Calculated properties

peroxide O-O bond arising from self-trapping of holes (net charge +2) in amorphous In-Ga-Zn-O with [In]:[Ga]:[Zn] = 4:1:1, on atoms within a few angstroms of one oxygen site at the valence band top, originally bonded to zinc at 1.92 and 1.92 Å and indium at 2.04 Å
functional: HSE06 hybrid DFT
remark: a learned potential made the glass; not checked against measurements, and a related check on crystals missed; a single hole may be bound too weakly; one site in one model; includes a lasting rearrangement of the glass
effective U parameter (correlation energy): -0.82 eV

W(110) slab, initially bare, with Cl surface coverage of 10.6 atoms per square nanometre, reaction 1/2 Cl2(g) → Cl(surface), 0.85 nm² supercell
functional: r2SCAN+rVV10
remark: this method missed its lab check
integral reaction energy at this coverage, averaged from zero coverage: -2.65 eV
mean ΔE_rxn from 7.1 nm⁻² up to this coverage: -2.09 eV

Br-covered Si(001)-2×1, neutral Ge atom on Si's site, 2.36 nm² cell
functional: r2SCAN+rVV10
remark: this method missed its lab check
energy of the atom in the sixth layer relative to the ninth layer: 0.00 eV

amorphous InGaO_x (In/Ga = 1/1), O atom (bonded to 3 Ga; 3.28 Å from the defect) at interstitial H (charge -1; as a hydroxyl; nearest metals In at 2.4 Å, Ga at 2.5 Å, In at 2.5 Å, In at 2.7 Å and Ga at 3.0 Å)
functional: r2SCAN meta-GGA
remark: not checked against measurements; a learned potential made the glass; metals trap two of the electrons, and in HSE06 such forms are almost never as stable as charge +1; includes a lasting rearrangement of the glass; without the cell's charged background, about 0.2 eV higher per unit of positive charge; with the core hole its sign may differ
O 1s binding energy shift in the initial-state approximation, relative to the O mean in the pristine film: 0.65 eV
initial-state O 1s core-level shift (CLS) from the same atom's binding energy in the pristine structure: -0.20 eV

gas-phase dissociation CuCp(thf) → Cu(thf) + Cp, thf: tetrahydrofuran
functional: r2SCAN-D4//ωB97X-D3(BJ)
remark: not checked against measurements
BDE at 0 K: 3.08 eV

gaseous carbonyl sulfide (COS), O atom (bonded to C), isolated-molecule calculation
functional: r2SCAN+rVV10
bond length d(O-C): 1.16 Å

InGaZnO4 (IGZO) (P2/m), Ga self-interstitial (Ga_i), Ga and Zn ordered in rows, charge +2, spin 1/2, about Cs symmetry, nucleus: Zn with 5 O at 1.93 to 2.14 Å, 4.81 Å from the atom with the most spin, mean of 2 alike
functional: PBEsol on HSE06 geometries
remark: this charge is never the stable one; the isotropic part lacks core polarization
isotropic part of the zinc-67 hyperfine coupling: 12.7 MHz
b(⁶⁷Zn) (hyperfine convention A∥ = a + 2b): 0.25 MHz

an As dangling bond (backed by two Ga) near the interface of Al2O3 on As-terminated GaAs(001), 0.7 Å into the GaAs from interface 1, the upper As-terminated (001) face of GaAs against Al2O3, total charge 0, reaction: As• + H2 → As-H + H
functional: r2SCAN+rVV10
remark: one path at one site in one model; a route with other bond changes is lower; the released atom ends up bonded, not free; not checked against measurements
Ea,fwd: 0.46 eV

densified amorphous SiO2, one Ar atom, at one cell's lowest site, centred 2.76 Å from the nearest atom of the undisturbed glass, closest contact Ar to O 2.88 Å, at rest
functional: r2SCAN+rVV10
remark: the glass is a bond-switching model
Ar Bader charge: 0.00 e
max. atomic displ. (host atoms): 0.19 Å
E_strain (glass): 0.07 eV

Si(100)-(2×1), with one F on each dimer atom, etch step (*Si)2(*SiF)Si• + CCl4(g) → (*Si)2(*SiF)SiCl + CCl3(g) (the dangling bond taking Cl from CCl4), 1.18 nm² cell
functional: rev-vdW-DF2//r2SCAN+rVV10
remark: not checked against measurements
E_ads of the reactant prior to reaction (more negative = stronger binding): -0.40 eV
reaction energy from the separated reactants to the separated products: -1.16 eV
energy of the adsorbed products relative to the separated reactants, before desorption: -1.37 eV
desorption energy of the gaseous reaction product: 0.20 eV

pre-reactive complex for gas-phase ligand exchange between RhCl(PF3)2 and AlH(CH3)2 to form RhH(PF3)2 and Al(CH3)2Cl, singlet spin state
functional: ωB97X-D3(BJ)
r(Al–Cl) for the bond made in the reaction: 2.28 Å
Mayer bond order of the Al–Cl bond formed in the reaction: 0.64

the gas-phase dissociative ionization e⁻ + ReO2Me → Re(O)Me⁺ + O + 2 e⁻
functional: PBE0-D3(BJ)//ωB97X-D3(BJ)
remark: not checked against measurements; a ground state's spin is unsure
minimum energy thermochemically required for the reaction at 0 K: 14.93 eV

the gas-phase dissociative electron attachment e⁻ + InMe2(dmp) → InMe(dmp) + CH3⁻, dmp: 3-dimethylaminopropyl
functional: r2SCAN-D4//ωB97X-D3(BJ)
remark: not checked against measurements
minimum energy thermochemically required for the reaction at 0 K: 2.64 eV

α-Al2O3 (R-3c), interstitial C, charge +1, spin 1/2, about C1 symmetry, nucleus: O with 4 Al at 1.86 to 2.00 Å, 2.4 Å from the atom with the most spin
functional: HSE06 hybrid DFT
remark: this charge is never the stable one
p-orbital spin population in the atom's PAW sphere: 0.035 electrons

aqueous cleavage of the Ga-O bond of [Ga(OH)3-OSi(OH)3]⁻ (a cluster model of a silicate of Ga) by H2O2 (keeping its O-O bond), 3 additional explicit waters, etchant concentration 1 mol/L, via initial coordination of the entering group to the metal
functional: ωB97M-V/SMD//B3LYP-D4
remark: this method missed its lab check; the change with temperature is unreliable; the metal has fewer neighbors than in many solids, so may react far more easily than its film; the metal may hold too few waters; ωB97M-V's barriers on metals are below measured ones; forms with a further bridge, which can be much lower, were left out
Gibbs free energy of activation ΔG‡ at 80 °C for the greatest climb from the reactants or any previously reached minimum: 79.9 kJ/mol
log10 k (Eyring, per bond, k in s⁻¹, 80 °C, 1 M etchant): 1.0

amorphous mixed oxide of indium, gallium and zinc in the atomic proportions 1:3:2, O atom (bonded to 1 In, 1 Ga and 1 Zn; 2.51 Å from the defect) at an O vacancy holding two H (charge 0; as two H on metals; the missing O was bonded to 2 In and 1 Ga; nearest metals In at 1.8 Å, Ga at 1.8 Å, In at 2.3 Å, Ga at 3.1 Å and Ga at 3.2 Å)
functional: HSE06 on r2SCAN geometries
remark: such values missed their lab check; a learned potential made the glass
NQCC C_Q for ¹⁷O: 4.89 MHz

initially bare Al(111), after adsorbing 4.8 O per nm², 0.83 nm² cell
functional: r2SCAN+rVV10
remark: from a provisional projection
mean ICOHP of the intact Al–Al back bonds before modification, for surface Al bonded to 1 O of the added atoms: -1.97 eV
avg. ICOHP (Al–Al back bonds, intact), after modification, surface Al bound to 1 added O: -1.77 eV

amorphous mixed oxide of indium, gallium and zinc in the atomic proportions 1:1:4, Ga atom (bonded to 4 O; 3.60 Å from the defect) at an O vacancy holding one H (charge +1; as H on metal; the missing O was bonded to 1 In and 3 Zn; nearest metals Zn at 1.7 Å, Zn at 1.9 Å, In at 2.2 Å, Zn at 2.5 Å and Ga at 3.6 Å)
functional: r2SCAN meta-GGA
remark: not checked against measurements; a learned potential made the glass; without the cell's charged background, about 0.2 eV higher per unit of positive charge; with the core hole its sign may differ
Ga 1s binding energy shift in the initial-state approximation, relative to the Ga mean in the pristine film: -0.48 eV
initial-state Ga 1s core-level shift (CLS) from the same atom's binding energy in the pristine structure: 0.08 eV

aqueous half-reaction [CrO2F3(OH)]²⁻ + 3 H⁺ + 3 e⁻ ⇌ [CrF3(OH)2(H2O)]²⁻
functional: PBE0-D3(BJ)/SMD//B3LYP-D4 with 12 explicit outer waters
remark: the method's mean absolute error on like measurements is 0.19 V
standard reduction potential vs. SHE: 1.87 V

vapor-phase elimination of atomic I from CClBrI2 to give CClBrI
functional: ωB97M-V//ωB97X-D3(BJ)
remark: not checked against measurements
BDE at 0 K: 1.57 eV

V_O defect in the interface region of a-HfO2 on a-InGa3Zn2O8, 0.1 Å deep in the a-HfO2 layer measured from interface 2, bonded to 2 Hf, 1 In and 1 Zn
functional: HSE06 hybrid DFT
remark: one site in one model; one charge is only metastable; the defect moves or rebonds away from this site; not converged with the cell's size; a lower structure may be missing; this method missed its lab check; includes rebonding
energy of the vertical +1 → +2 charge transition level measured from the valence band edge of amorphous InGa3Zn2O8: 1.67 eV
ΔQ (+2/+1): 24.6 amu^½ Å

gaseous Zn(acac)2(CO), acac: acetylacetonato
functional: PBE0-D3(BJ)
closest Zn-O separation between the central atom and its ligands: 1.938 Å
largest Zn-O separation between central Zn and a ligand O: 1.941 Å
Zn-L bond length (L bound through C): 3.399 Å
q_IAO of the central Zn: 1.53 e
q_Bader(Zn), central atom: 1.39 e

Mg-doped polar orthorhombic Hf0.5Zr0.5O2 (Pca2₁) with Mg on 3.12% of cation sites and charge-compensating vacancies on 1.56% of O sites, film orientation (001), biaxial strain -1%, one Zr16Hf15MgO63 SQS, switching path: uniform, via Pbcm, oxygen through the cation planes
functional: r2SCAN+rVV10
volume per cation site at the transition state: 32.58 Å3
calculated VBM–CBM gap (at the transition state): 3.94 eV

reaction AlCpI* → Al(Cp)* + I* on Al-terminated θ-CuAl2(001)
functional: r2SCAN+rVV10//rev-vdW-DF2
remark: this method puts whole depositions too far uphill
ΔE_rxn (species adsorbed separately): -0.03 eV